Computed values

compound  system  theory  remark  result
electron-induced cleavage of a free SnH2(OH)2 molecule into neutral SnH2(OH), the OH⁺ fragment ion and 2 outgoing electrons  -  PBE0-D3(BJ)//ωB97X-D3(BJ)  not checked against measurements  E_th (thermochemical, 0 K) 16.75 eV
the reaction Al(CH3CH(CH2)CH3)(CH3O)* → Al(CH3CH(CH2)CH3)* + CH3O* on Al-terminated Al3Ta(110)  -  r2SCAN+rVV10//rev-vdW-DF2  this method puts whole depositions too far uphill  Δ_rE for separately adsorbed species 0.69 eV
InGaZnO4 (amorphous, quench rate = 3 K/ps)  Ga atom (bonded to 4 O at 1.80 to 1.90 Å), quenched structure 3, no defects  r2SCAN  such values missed their lab check; a learned potential made the glass  quadrupole interaction constant C_Q of the ⁷¹Ga nucleus -20.8 MHz; η_Q 0.69
amorphous In-Zn oxide (In:Zn = 1:1)  O atom (of a hydroxyl; neighbours In at 2.16 Å (which has 6 O), In at 2.18 Å (5 O); H at 0.986 Å; 0.99 Å from the defect) at interstitial H (charge -1; as a hydroxyl; nearest metals In at 2.6 Å, In at 2.6 Å, Zn at 2.7 Å, In at 2.7 Å and In at 2.9 Å)  r2SCAN ΔSCF  a learned potential made the glass; it may ionize in a larger cell; metals trap two of the electrons, and in HSE06 such forms are almost never as stable as charge +1; without the cell's charged background, about 0.2 eV higher per unit of positive charge  O 1s core-level shift (CLS) from the mean O binding energy in the pristine film 0.79 eV